Computed values

Crystal, Symmetry, System, Functional, Remark, Result
Sr3V2O8 (strontium orthovanadate), R-3m, "Sn_V center, 12.5% Sn doping", TASK, -, net spin magnetic moment per cell 1 μ_B
Ba2FeWO6 double perovskite, Fm-3m, "Bi_Fe center, 1/4 substitution", r²SCAN, -, net spin magnetic moment per cell 11 μ_B; largest local spin magnetic moment μ_spin 3.583 μ_B
NaMg2InSe4, I-42m, "Pb substituting for In, 1 in 5", r²SCAN, -, net spin magnetic moment per cell 1 μ_B; largest local spin magnetic moment μ_spin 0.146 μ_B
Y2MnS4, I41/amd, "In_Y center, 1/8 substitution", PBEsol, -, net spin magnetic moment per cell 20 μ_B; largest local spin magnetic moment μ_spin 4.184 μ_B
KN2O2SF5, P21/m, "P_S center, 1/4 substitution", rVV10, -, net spin magnetic moment per cell 1 μ_B; largest local spin magnetic moment μ_spin 0.216 μ_B
Mg2Ag4Ga2OF13, Pm, middle dopant pair, LDA, -, net spin magnetic moment per cell 2 μ_B; largest local spin magnetic moment μ_spin 0.469 μ_B
CeRu4P12, Im-3, "neutral P vacancy, 34-atom cell", PBEsol, doubtful, net spin magnetic moment per cell 0.410 μ_B; largest local spin magnetic moment μ_spin 0.232 μ_B
SrTiF5, C2/c, "neutral V_Ti center, supercell of 28 atoms", PBEsol, -, net spin magnetic moment per cell 0.000 μ_B; largest local spin magnetic moment μ_spin 0.000 μ_B
MnB2GeO6, R-3, "Si_B center, 1/8 substitution", PBEsol, -, net spin magnetic moment per cell 19 μ_B; largest local spin magnetic moment μ_spin 4.215 μ_B
La2W2O9, P-1, "Sn_W center (6-fold site), 1/4 substitution", r²SCAN, -, net spin magnetic moment per cell 2 μ_B; largest local spin magnetic moment μ_spin 0.651 μ_B
EuI2 (europium(II) iodide), Pbca, "Br_I center (3-fold site), 1/16 substitution", PBEsol, -, net spin magnetic moment per cell 56 μ_B; largest local spin magnetic moment μ_spin 6.942 μ_B
In8P3As5, P3m1, "Hg_In center (site 3 of 8), 1/24 substitution", PBEsol, doubtful, net spin magnetic moment per cell 0.106 μ_B; largest local spin magnetic moment μ_spin 0.012 μ_B
Rb2NaAlH6, Fm-3m, "neutral H_i center, supercell of 40 atoms", mTASK, -, net spin magnetic moment per cell 0.995 μ_B; largest local spin magnetic moment μ_spin 0.130 μ_B
ZnIn2GeO6, R3, "Mg_In center (site 1 of 2), 1/8 substitution", r²SCAN, -, net spin magnetic moment per cell 1 μ_B; largest local spin magnetic moment μ_spin 0.062 μ_B
InCrO3, R-3, "neutral H_i center, supercell of 40 atoms", r²SCAN, -, net spin magnetic moment per cell 24.93 μ_B; largest local spin magnetic moment μ_spin 3.140 μ_B
ScNbCo2Sb2, Pmn21, "neutral Co-on-Sc antisite, 24-atom cell", PBEsol, -, net spin magnetic moment per cell 3.978 μ_B; largest local spin magnetic moment μ_spin 2.099 μ_B